First-principles data

compound; system; theory; Bader charge of the reacting W atom at the transition state [e]; Bader charge of the reacting N atom at the transition state [e]; Bader charge of the reacting O atom at the transition state [e]
SiO2(101) surface (α-cristobalite) bearing 4.9 OH/nm² as single silanols; "reaction O-W(NtBu)2(NMe2)* + OH → O-W(NtBu)2(OH)* + NMe2 (ligand's substitution by a radical; following O-H* + W(NtBu)2(NMe2)2 → O-W(NtBu)2(NMe2)* + HNMe2; the grafted W is bonded to one O of the surface), 1.63 nm² cell"; r²SCAN+rVV10; 2.65; -0.85; -1.16